Computed values

4H-SiC (P63mc), O on C's site next to O on C's site, 4H polytype, charge 0, on the C site with 4 Si at 1.88 to 1.90 Å, atom: O with 3 Si at 1.78 to 1.88 Å, part of the defect / HSE06 ΔSCF on r²SCAN geometries (remark: such values missed their lab check) / core-level O 1s binding-energy shift (relative to O on C's site at charge +2) -1.28 eV
otherwise H-covered Si(001)-2×1, band of the Ge-H stretch of GeH2 bonded to two Si (the lower in wavenumber of 2 such; one mode per cell) at the reacting site before the step Cl* + H* → HCl(g) (with both atoms from the first of two neighbouring top atoms that aren't dimerised (SiH-Cl and GeH-H); each site atom also has an outer H), 2.4 nm² cell / GGA-PBEsol / mean length of the stretching bonds 1.548 Å
elemental rhodium (No. 225), (111) biaxial tension, equal in-plane strains, zero out-of-plane normal stress / r²SCAN (remark: not checked against measurements; run without spin, though a magnetic state lies lower at the highest stress; in r2SCAN an instability sets in before the peak) / ideal biaxial strength (first peak of the true stress) 33.5 GPa / engineering biaxial strain at the peak stress 14 % / ratio of the ideal strength to the biaxial modulus 0.055
H interstitial defect in the vicinity of the monoclinic ZrO2(001)/a-SiO2 interface, site in a-SiO2 at 6.3 Å from interface no. 1, bound to 1 O in the +1 state and to 1 Si in the -1 state / HSE06 (remark: one site in one model) / net spin moment (charge state +1) 0.00 μB / length of the H atom's shortest bond, to O (charge state +1) 0.972 Å / intrinsic atomic orbital (IAO) charge of the H atom (charge state +1) 0.46 e
rutile TiO2 with 1 Ge for Ti in 8 formula units, (001) film at -2% biaxial strain, space group C2/m, the ideal rutile cell's axes a ≤ b / LDA (remark: the same calculation in r2SCAN+rVV10 missed its lab check; r2SCAN+rVV10 missed a lab check of how strain shifts anatase's soft mode; undoped rutile TiO2 comes out much too soft) / soft-mode frequency along a 42 cm-1 / soft-mode frequency along b 42 cm-1 / soft-mode frequency along c 113 cm-1 / soft-mode share of the ionic permittivity along a 0.22 / soft-mode share of the ionic permittivity along b 0.22 / soft-mode share of the ionic permittivity along c 0.29
monoclinic gallium sesquioxide, oxygen monovacancy (V_O), 3-fold O site with 2 octahedral Ga neighbors, q = 0, orientational average / r²SCAN + T-matrix and Boltzmann transport (remark: this method missed its lab check; a lower structure may have been missed; this charge state may not be the stable one) / threshold defect concentration (lowering the lattice thermal conductivity at 300 K by 10%) 3.3e+19 cm⁻³ / threshold defect concentration (lowering the lattice thermal conductivity at 300 K by 50%) 7e+20 cm⁻³
single gas-phase pair of neutral B and Mo atoms, lowest state found, a positive value means Mo is the positive end of the dipole / scalar-relativistic r²SCAN / dipole moment (0.4 Å apart) 1.50 D / dipole moment (0.45 Å apart) 1.80 D / dipole moment (0.5 Å apart) 2.11 D / dipole moment (0.6 Å apart) 2.69 D / dipole moment (0.7 Å apart) 3.10 D / dipole moment (0.8 Å apart) 3.34 D
N/NiSi(111) (Ni–Si-terminated surface), axes b < a < c, the most weakly bound atom of an adsorbed layer of 10.4 N atoms/nm² (8 per cell), with the others left on the surface, most stable site / rev-vdW-DF2 / largest displacement of a host atom (in the cell, from all its N atoms together) 1.05 Å / strain energy of the host lattice (in the cell, from all its N atoms together) 5.10 eV
reactant complex of the gas-phase reaction Al(CH3CH(CH3)O)(CH3)2 + Si(OH)(NH2)3 → Al(CH3CH(CH3)O)(OSi(NH2)3)(CH3) + CH4, singlet; second reactant: a molecular model of a silanol on nitride; surface modeled: silicon nitride / ωB97X-D3(BJ) / entropy at 298 K and 1 bar relative to the separated reactants -219.7 J/(mol K) / Al-N distance (additional bond between the two reactants) 2.02 Å / Al-N Mayer bond order (additional bond between the two reactants) 0.58 / total Hirshfeld charge on the first reactant's atoms -0.20 e
amorphous HfO2 surface bearing 6.7 OH groups per nm², reaction Ru(tmm)(CO)3 → Ru(tmm)(CO)2* + CO (Ru(tmm)(CO)3 = tricarbonyl(trimethylenemethane)ruthenium) at a full inhibitor layer of bis(dimethylamino)dimethylsilane (bound by SiMe2(NMe2)2 + H* → SiC4H12N* + C2H7N; 1.7 per nm²), less one molecule per cell,, in-plane cell area 1.19 nm², pressure of the gas 10 Pa / transition-state theory on ωB97M-V//r²SCAN+rVV10 (remark: not checked against measurements; one patch of a glass that a learned potential made; with estimated vibrations) / Arrhenius activation energy of desorption of the gaseous product (250 °C) 0.44 eV / log10 of the rate constant of desorption of the gaseous product in s⁻¹ (250 °C) 9.7
one Pd atom on a free-standing octahedral (1T) SnS2 monolayer missing one S atom from its upper face / HSE06+rVV10 on r²SCAN+rVV10 geometries (remark: the same calculation in r2SCAN+rVV10 missed its lab check) / binding energy (at its deepest site, against the free atom, positive if bound) 4.18 eV / energy relative to the free atom (at the transition state for passing through) -2.75 eV / energy relative to an adatom on the pristine sheet (at its deepest site) -1.14 eV / energy relative to an adatom on the pristine sheet (at the transition state for passing through) 0.30 eV
hydrogenated amorphous silicon carbon nitride (SiCN:H) with 39 at.% H (model composition Si36N22C28H54), reaction Si-N + HBr → Si-Br + H-N of one molecule with one Si-N bond, one typical 1.77 Å Si–N bond, bonded neighbours: 1 N and 3 C for the target Si, 3 Si for the outgoing N, whose back-bonds lie at 113° and 119° to the bond / r²SCAN on r²SCAN+rVV10 geometries (remark: the same calculation in r2SCAN+rVV10 missed its lab check on reaction energies; the glass is a bond-switching model) / reaction energy (from the free gas and the empty glass, negative if favourable) 1.05 eV
aqueous cleavage of the Si-O bond of Si(OH)2-O in the ring Si(OH)2O(Si(OH)2O) (a cluster model of strained SiO2) by water, 3 additional explicit water molecules, pure water, associative mechanism / LC-ωPBE-D3(BJ)/SMD//B3LYP-D4 (remark: this method missed its lab check; the change with temperature is unreliable) / log10 of the Eyring rate per bond in s⁻¹ (80 °C, in pure water) 9.5 / log10 of the Eyring rate per bond in s⁻¹ (160 °C, in pure water) 8.7
amorphous InGaZnO4 generated with a cooling rate of 3 K/ps, In atom (with a share of the trapped electrons; neighbours O at 2.14, 2.31 and 2.35 Å; nearest metal Zn at 2.77 Å; 2.56 Å from the defect) at interstitial H (charge -1; as a hydroxyl; nearest metals Ga at 2.4 Å, In at 2.6 Å, Ga at 2.7 Å, Ga at 2.9 Å and Zn at 3.1 Å) / r²SCAN ΔSCF (remark: not checked against measurements; a learned potential made the glass; metals trap two of the electrons, and in HSE06 such forms are almost never as stable as charge +1; without the cell's charged background, about 0.2 eV higher per unit of positive charge) / core-level In 3d binding-energy shift (relative to its element's mean in the defect-free film) -0.15 eV
copper dialuminide (No. 140), silicon incorporated on the aluminum sublattice, Δμi ≤ 0 and vacancy E_f ≥ 0 as the only bounds on the rich limits, no limits from other compounds / r²SCAN (remark: not checked against measurements) / solution energy (Cu-rich, Si from bulk Si) 0.29 eV / solution energy (Al-rich, Si from bulk Si) 0.53 eV
ScNi2Si2 (I4/mmm), (101) top surface, current along [010], single crystal with fully diffuse surfaces / r²SCAN + a Boltzmann size-effect model (remark: not checked against measurements; its bulk resistivity comes from a calculation that missed its lab check) / square-wire resistivity at 295 K (5 nm wide) 48.0 μΩ cm / square-wire resistivity at 295 K (10 nm wide) 34.0 μΩ cm / square-wire resistivity at 295 K (20 nm wide) 27.0 μΩ cm